| crystal | symmetry | system | functional | result |
|---|---|---|---|---|
| potassium fluorogermanate | P-3m1, trigonal | - | GW (G0W0@PBE) | calculated direct band gap 10.52 eV |
| gold gallium phosphide (Au4Ga3P3) | P3m1, trigonal | - | hybrid DFT (HSE06) | calculated band-gap energy 0.00 eV |
| molybdenum ruthenium iridium oxide (MoRuIrO6) | P3m1, trigonal | biaxially strained by -1.2% in the (0001) plane | MS1 | DOS within ~0.2 eV of EF 0.294 states/eV per atom; spin polarization around the Fermi energy -3.19 %; largest local spin magnetic moment μ_spin 1.717 μB |
| copper aluminium diselenide | R3m, rhombohedral | - | DFT-PBEsol | heat of formation -0.51 eV/atom |